a Cu2IrMg3(10-10) slab in P-3m1 (7.6 Å thick layer) was studied in r²SCAN+SOC, where its surface energy equals 1.4 J/m².

a CoNi2Pd(100) slab in I-4m2 (8.9 Å thick layer) was studied in r2SCAN (remark: doubtful: it includes the strain energy of another functional's geometry), where its surface energy equals 2.1 J/m².

Within HSE12s, a Pd4Pt5Ru(110) slab in P4/mmm (7.7 Å thick layer) (remark: doubtful: it includes the strain energy of another functional's geometry) is found to have a surface energy of 1.9 J/m².

Within HSE06, the (100) surface of InGa2Sn in P4/nmm (4.9 Å film) (remark: doubtful: it includes the strain energy of another functional's geometry) is found to have a surface energy of 0.4 J/m².

Within PBEsol, a Br6MnRbV(11-20) slab in P312 (13.3 Å thick layer) is found to have a surface energy of 0.1 J/m².

Within LDA, an AsBi2S(11-20) slab in R-3m (4.0 Å thick layer) is found to have a surface energy of 0.4 J/m².

Within PBEsol, the (100) surface of stannite CuZn2InS4 in I-42m (5.4 Å film) is found to have a surface energy of 1.3 J/m².

Within r²SCAN+D3(BJ)-ATM, the (100) surface of LiInS2 in Pna21 (3.4 Å film) is found to have a surface energy of 0.5 J/m².

Within LDA, an O2Pb(001) slab in Pnma (8.5 Å thick layer) (remark: doubtful: it includes the strain energy of another functional's geometry) is found to have a surface energy of 1.4 J/m².

an AlY2(001) slab in Pnma (18.7 Å thick layer) was studied in r2SCAN (remark: doubtful: it includes the strain energy of another functional's geometry), where its surface energy equals 1.3 J/m².

a Mo6TaTi2(010) slab in C2/m (6.6 Å thick layer) was studied in PET-MAD-S 1.6 (machine-learned potential), where its surface energy equals 3.0 J/m².

The (110) surface of Ca3RhSn3 in C2/m (8.4 Å film) was studied in PET-OMat-S (machine-learned potential), where its surface energy equals 0.7 J/m².

a PdSr2(001) slab in Pnma (14.5 Å thick layer) was studied in PET-MAD-S 1.6 (machine-learned potential), where its surface energy equals 0.5 J/m².

a CeNi2Si2(100) slab in I4/mmm (4.0 Å thick layer) was studied in PET-OMat-S (machine-learned potential), where its surface energy equals 1.4 J/m².

an Au2Sn2Sr3(001) slab in C2/m (7.6 Å thick layer) was studied in r2SCAN, where its surface energy equals 0.7 J/m².

a CoCu2Ni(11-20) slab in R-3m (6.2 Å thick layer) was studied in PBEsol, where its surface energy equals 2.4 J/m².

an AsNi2Sn(001) slab in Pmmn (6.5 Å thick layer) was studied in MACE-MPA-0 (machine-learned potential), where its surface energy equals 0.8 J/m².

The (010) surface of Ti2NbSn in Cmcm (9.6 Å film) was studied in PBEsol, where its surface energy equals 1.8 J/m².

Within WC, an orthorhombic PtSi(110) slab (7.6 Å thick layer) (remark: doubtful: it includes the strain energy of another functional's geometry) is found to have a surface energy of 1.8 J/m².

an Al2CIn(10-10) slab in P6_3/mmc (5.4 Å thick layer) was studied in PET-OMAD-S (machine-learned potential), where its surface energy equals 0.9 J/m².

Within mBEEF, an AlGaGe(110) slab in F-43m (6.6 Å thick layer) (remark: doubtful: it includes the strain energy of another functional's geometry) is found to have a surface energy of 0.7 J/m².

an IrSiTa(110) slab in Pnma (9.7 Å thick layer) was studied in LDA (remark: doubtful: it includes the strain energy of another functional's geometry), where its surface energy equals 3.1 J/m².

an AgAlCdTe3(010) slab in Cm (4.4 Å thick layer) was studied in r2SCAN, where its surface energy equals 0.2 J/m².

a chalcopyrite As2BeGe(110) slab (3.8 Å thick layer) was studied in HSE06, where its surface energy equals 0.7 J/m².